Computed values

With rev-vdW-DF2 on r²SCAN+rVV10 geometries, we obtain for one triplet O2 molecule in SiO2 glass (at the minimum-energy site of one simulation cell, centre 3.18 Å from the closest atom of the guest-free glass, closest contact O···O = 3.11 Å) (remark: not checked against measurements; a learned potential made the glass; the search can miss sites where the gas takes an electron or reacts) a ΔE_sol (free gas → dissolved state, negative if exothermic) of -0.28 eV.
With PBEsol on rescaled r²SCAN geometries, we obtain for interstitial N (N_i) in Ru (ruthenium) (space group P63/mmc, hexagonal) (preferred site, N with 6 Ru nearest neighbors, NH3 as N source and H2 as by-product) (remark: the same calculation in r2SCAN missed its lab check on heats of solution) a dissolution energy neglecting zero-point vibrations of 2.81 eV and a ZPE-corrected solution energy (ZPE from r2SCAN) of 2.40 eV.
With r²SCAN+rVV10 on rescaled r²SCAN geometries, we obtain for F trapped at a vacancy of Sc in Al3Sc (space group Pm-3m) (F next to 3 Al, including the vacancy's formation, F taken from F2 gas, removed Sc referred to the pure element) (remark: not checked against measurements) a dissolution energy neglecting zero-point vibrations of -0.54 eV and a ZPE-corrected solution energy (ZPE from r2SCAN) of -0.53 eV.
Calculations on one H2O molecule in Si36O75H6 model of amorphous SiO2 with a 1:6 OH-to-Si ratio (energetically preferred site in one glass model, centered 1.99 Å from the nearest atom of the unperturbed network, closest approach O–H at 1.74 Å) with PBE0-D3(BJ) on r²SCAN+rVV10 geometries (remark: not checked against measurements; the glass is a bond-switching model) yield a ΔE_sol (free gas → dissolved state, negative if exothermic) of -0.69 eV.